First-principles data

Task: estimate the GGA-PBE result for rhombohedral ordered PbS₀.₅Te₀.₅ (R-3m, rhombohedral).
Answer: volume 31 Å³ per atom

Q: What does GGA-PBEsol give for Heusler LiNi₂Sn?
A: The bulk modulus B0 is 125 GPa.

Q: What does LDA give for monoclinic AsMg₃Sb (C2/m, monoclinic)?
A: The formation energy per atom is -0.5 eV per atom.

Q: What does GGA-PBEsol give for half-Heusler BiCuMg (F-43m, cubic)?
A: The volume is 21 Å³ per atom.